compound; case; method; remark; result
alpha-quartz germanium(IV) oxide; point defect Ru_Ge; DD-RSH-CAM; -; "minimum Ru–O interatomic distance in charge state +4 1.60 Å; off-center displacement of Ru (charge state +4) 0.05 Å; minimum Ru–O interatomic distance in charge state +3 1.61 Å; off-center displacement of Ru (charge state +3) 0.12 Å; minimum Ru–O interatomic distance in charge state +2 1.62 Å; off-center displacement of Ru (charge state +2) 0.12 Å"
gaseous AlH2(CH2CHCH2); -; PBE0-D3(BJ); -; "shortest center-to-ligand Al-C bond length 2.088 Å; longest distance from the central Al to a coordinated C 2.297 Å; Al-H coordination bond length, from central Al to ligand H 1.579 Å; intrinsic atomic orbital charge of the central Al atom 0.74 e; q_Bader of the central Al 2.23 e"
interstitial Zn in amorphous Al₃O₃N; +1 charge state, Fermi level at the middle of the gap, averaged over supercells using the most stable site in each; DD-PBE0 on r2SCAN geometries; "not checked against measurements; a learned potential made the glass; the glass settled further in some cells"; insertion energy relative to an isolated Zn atom 0.74 eV
isolated system of one neutral hydrogen atom and one neutral platinum atom; lowest-energy electronic solution found; scalar-relativistic r2SCAN; -; "energy of the next electron configuration found above the lowest at 0.3 Å separation 0.95 eV; energy of the next electron configuration found above the lowest at 0.35 Å separation 0.74 eV; energy of the next electron configuration found above the lowest at 0.4 Å separation 0.54 eV; energy of the next electron configuration found above the lowest at 0.45 Å separation 0.37 eV; energy of the next electron configuration found above the lowest at 0.5 Å separation 0.23 eV; energy of the next electron configuration found above the lowest at 0.6 Å separation 0.06 eV"